First-principles data

Experiment gives SrSi2 (α-ThSi2 type, I41/amd) a density of 3.51 g/cm³ (high-pressure high-temperature synthesised form, X-ray diffraction). Experiment gives unstrained SrSi2 (α-ThSi2 type, I41/amd) a = 4.438, c = 13.83 Å.
Task: estimate the DFT-PBEsol result for β-strontium disilicide (biaxial ε∥ = +1.5%, (001) plane).
Answer: lattice constant a 4.464 Å, lattice constant c 13.68 Å, density 3.502 g/cm³, mean distance to the nearest neighbour 2.610 Å, shortest distance from Si to its first shell of neighbours 2.327 Å and longest distance from Si to its first shell of neighbours 2.486 Å

Q: What does DFT-PBEsol give for Y3AlO6 (Cm) (biaxial ε∥ = +1.2%, (001) plane)?
A: The lattice constant a is 13.36 Å, the lattice constant b is 3.498 Å, the lattice constant c is 6.063 Å, the density is 4.576 g/cm³, the mean distance to the nearest neighbour is 2.014 Å and the shortest distance from Y to its first shell of neighbours is 2.096 Å.

Q: What does DFT-r2SCAN give for HfNbTi2Si4 (Pmmm)?
A: The lattice constant a is 3.648 Å, the lattice constant b is 4.514 Å, the lattice constant c is 7.558 Å, the density is 6.397 g/cm³, the mean distance to the nearest neighbour is 2.601 Å and the shortest distance from Si to its first shell of neighbours is 2.568 Å.

Task: estimate the DFT-PBEsol result for ordered Ta0.5Nb0.5N (P-6m2) (biaxial ε∥ = -2.4%, (0001) plane).
Answer: lattice constant a 2.857 Å, lattice constant c 5.782 Å, density 12.26 g/cm³, mean distance to the nearest neighbour 2.193 Å, shortest distance from Ta to its first shell of neighbours 2.192 Å and longest distance from Ta to its first shell of neighbours 2.192 Å

Q: What does DFT-PBEsol give for ordered AgTa0.5Nb0.5O3 (R-3)?
A: The lattice constant a is 5.469 Å, the lattice constant c is 13.82 Å, the density is 8.145 g/cm³, the mean distance to the nearest neighbour is 2.063 Å, the shortest distance from Ag to its first shell of neighbours is 2.353 Å and the longest distance from Ag to its first shell of neighbours is 2.353 Å.

Task: estimate the DFT-r2SCAN result for TiW2NbO8 (Pmmm).
Answer: lattice constant a 2.829 Å, lattice constant b 6.856 Å, lattice constant c 6.919 Å, density 7.876 g/cm³, mean distance to the nearest neighbour 1.984 Å and shortest distance from W to its first shell of neighbours 1.968 Å

Q: What does DFT-PBEsol give for HfZrTiN3 (P3m1) (biaxial ε∥ = +1.5%, (0001) plane)?
A: The lattice constant a is 3.183 Å, the lattice constant c is 7.546 Å, the density is 9.019 g/cm³, the mean distance to the nearest neighbour is 2.204 Å, the shortest distance from Ti to its first shell of neighbours is 2.157 Å and the longest distance from Ti to its first shell of neighbours is 2.204 Å.

Q: What does DFT-r2SCAN give for CaHgOS (P63mc) (biaxial ε∥ = -1.6%, (0001) plane)?
A: The lattice constant a is 3.790 Å, the lattice constant c is 12.55 Å, the density is 6.143 g/cm³, the mean distance to the nearest neighbour is 2.298 Å, the shortest distance from S to its first shell of neighbours is 2.592 Å and the longest distance from S to its first shell of neighbours is 2.592 Å.

Q: What does DFT-PBEsol give for Zr4Al3C6 (P63/mmc)?
A: The lattice constant a is 3.332 Å, the lattice constant c is 32.82 Å, the density is 5.449 g/cm³ and the mean distance to the nearest neighbour is 2.162 Å.

In experiments on LiNbS2 (P63/mmc), a = 3.331, c = 12.9 Å.
Task: estimate the DFT-PBE result for 2H-LiNbS2 (P63/mmc).
Answer: lattice constant a 3.371 Å, lattice constant c 12.91 Å, density 4.285 g/cm³, mean distance to the nearest neighbour 2.516 Å, shortest distance from Nb to its first shell of neighbours 2.503 Å and longest distance from Nb to its first shell of neighbours 2.503 Å

Q: What does PBE+D3(BJ) give for ordered W0.25Mo0.75Se0.25Te1.75 (Pm) (+1% uniaxial deformation along [100])?
A: The lattice constant a is 6.300 Å, the lattice constant b is 3.437 Å, the lattice constant c is 13.26 Å, the density is 8.359 g/cm³, the mean distance to the nearest neighbour is 2.708 Å and the shortest distance from Se to its first shell of neighbours is 2.631 Å.

Q: What does DFT-PBEsol give for Mn5Fe5B4Si2 (Cm) (-1% biaxial strain in the (001) plane)?
A: The lattice constant a is 7.684 Å, the lattice constant b is 10.02 Å, the lattice constant c is 5.479 Å, the density is 7.213 g/cm³, the mean distance to the nearest neighbour is 2.083 Å and the shortest distance from Fe to its first shell of neighbours is 2.099 Å.

When unstrained CuInP2Se6 (trigonal, P-31c) is measured, a = 6.395 Å.
Q: What does PBE+D3(BJ) give for CuInP2Se6 (CIPSe) (P-31c) (biaxial ε∥ = -0.75%, (0001) plane)?
A: The lattice constant a is 6.310 Å, the lattice constant c is 13.06 Å, the density is 5.265 g/cm³, the mean distance to the nearest neighbour is 2.308 Å, the shortest distance from Se to its first shell of neighbours is 2.208 Å and the longest distance from Se to its first shell of neighbours is 2.208 Å.

Q: What does DFT-PBE give for Fe3Co2Ni7 (Pmmm)?
A: The lattice constant a is 3.512 Å, the lattice constant b is 3.594 Å, the lattice constant c is 10.52 Å, the density is 8.706 g/cm³, the mean distance to the nearest neighbour is 2.476 Å and the shortest distance from Fe to its first shell of neighbours is 2.462 Å.

Q: What does DFT-r2SCAN give for CdHgZn2S4 (P3m1) (-2% biaxial strain in the (0001) plane)?
A: The lattice constant a is 3.887 Å, the lattice constant c is 13.43 Å, the density is 5.406 g/cm³, the mean distance to the nearest neighbour is 2.394 Å, the shortest distance from Zn to its first shell of neighbours is 2.311 Å and the longest distance from Zn to its first shell of neighbours is 2.369 Å.

Task: estimate the DFT-PBEsol result for MgIr2O4 (Fd-3m).
Answer: lattice constant a 8.659 Å, density 9.673 g/cm³, mean distance to the nearest neighbour 2.051 Å, shortest distance from O to its first shell of neighbours 2.042 Å and longest distance from O to its first shell of neighbours 2.072 Å